With DFT-r2SCAN, we obtain for an O vacancy holding one H in amorphous InGaZnO4 (cooled at 3 K/ps) (charge +1, with H bonded to Zn at 1.75 Å, In at 1.92 Å, and 2.75 Å from the nearest O) (remark: a learned potential made the glass; this method's wavenumbers just missed their lab check) a highest H vibrational frequency in the harmonic approximation of 1403 1/cm and a net Bader charge of H of -0.46 e.
Calculations on an O vacancy occupied by a single H atom in amorphous In-Ga-Zn-O (In:Ga:Zn = 2:1:1) (q = -1, H–Ga = 1.59 Å, H–Zn = 2.00 Å, nearest O at 2.38 Å from H) with DFT-r2SCAN (remark: a learned potential made the glass; this method's wavenumbers just missed their lab check) yield a highest H vibrational frequency in the harmonic approximation of 1722 1/cm and a net Bader charge of H of -0.45 e.